First-principles data

[DFT-HSE06] VCuGa2 (P4/mmm), neutral antisite vanadium on the Ga sublattice, 32 atoms/cell: N(E) within ~0.4 eV of EF = 0.265 states/eV per atom
[DFT-r2SCAN] Ta6MnAl6 (R-3m), W on the Ta site (W_Ta) (14-fold site), substituted fraction x = 1/24 (remark: not the ground state): N(E) within ~0.4 eV of EF = 0.539 states/eV per atom, spin polarization near the Fermi level = -19.63 %, net spin magnetisation per cell = 11.66 μB, maximum local spin moment = 3.059 μB
[DFT-HSE06] SrNiSi2 (P21/m): N(E) within ~0.4 eV of EF = 0.349 states/eV per atom
[DFT (LDA)] RuZn6 (Fm-3m): N(E) within ~0.4 eV of EF = 0.335 states/eV per atom
[DFT-r2SCAN] ordered Sr0.25Ca0.75Ag (Pmm2), Pb on the Ag site (Pb_Ag) (next to 2 Ag, 6 Ca and 1 Sr), substituted fraction x = 1/16: N(E) within ~0.4 eV of EF = 0.528 states/eV per atom
[DFT-PBEsol] Y8ZnP3Te4 (R-3m): N(E) within ~0.4 eV of EF = 0.441 states/eV per atom
[DFT-HSE06] Sn4SbAs2 (I-42m): N(E) within ~0.4 eV of EF = 0.284 states/eV per atom
[vdW-DF-C09] La2YPt2 (P4/mbm), neutral antisite Y on the La sublattice (Y_La), 30 atoms/cell: N(E) within ~0.4 eV of EF = 0.975 states/eV per atom